DFT results

* magnesium molybdate (C2/c): HSE06 hybrid DFT (remark: doubtful: it includes the strain energy of another functional's geometry) E_f -2.24 eV atom⁻¹ [experiment: MgMoO4 (C2/m): formation enthalpy -329.9 kcal/mol (298 K)]